Computed values

We ran DFT-r2SCAN on chalcopyrite BeSnN2 and found that its field gradient Vzz (Be) is -0.118 ×10²¹ V/m², its field gradient's asymmetry (Be) is 0.00, its quadrupole coupling size (Be) is 0.151 MHz, its highest NQR line (Be) is 0.076 MHz, its field gradient Vzz (Sn) is 2.07 ×10²¹ V/m² and its field gradient's asymmetry (Sn) is 0.00.

When Ni5InSi (P4/mmm) is calculated with DFT-r2SCAN, the elastic constant (C11) is 237 GPa, the elastic constant (C12) is 148 GPa, the elastic constant (C13) is 153 GPa, the elastic constant (C33) is 232 GPa, the elastic constant (C44) is 80.4 GPa and the elastic constant (C66) is 90.3 GPa.

When Mg2Rh3Ge (Cmmm) is calculated with DFT-r2SCAN, the width of hyperbolic range is 0.00 eV and the mean interband ε2 from 800 to 2500 nm is 26.

We ran DFT-HSE06 on RaGdMn2O5 (P4/mmm) and found that its calculated band gap is 0.00 eV.

When AgAl4Te7 (Pmn2_1) is calculated with r²SCAN+rVV10, the states at the Fermi level per eV per atom of its element (Ag 4d) is 0.033, the states at the Fermi level per eV per atom of its element (Al 3p) is 0.009, the states at the Fermi level per eV per atom of its element (Te 5s) is 0.002 and the states at the Fermi level per eV per atom of its element (Te 5p) is 0.13.

When Mn7ZnN2 (P4/mmm) is calculated with DFT-r2SCAN, the interband ε2 (3 eV) is 13 and the interband ε2 (5 eV) is 9.2.

We ran DFT-r2SCAN on Ti2Rh3Sn (P-3m1) and found that its nearest neighbours (Ti–Rh) is 2.45 Å and its nearest neighbours (Rh–Sn) is 2.71 Å.

We ran r²SCAN+rVV10 on CaMg2SnCl8 (P2/m) and found that its electrons per atom (filled shells, Sn 5s) is 2.0, its band centre from the valence band top (filled shells, Sn 5s) is -4.50 eV, its electrons per atom (filled shells, Sn 5p) is 1.3, its electrons per atom (filled shells, Cl 3p) is 5.7 and its band centre from the valence band top (filled shells, Cl 3p) is -2.86 eV.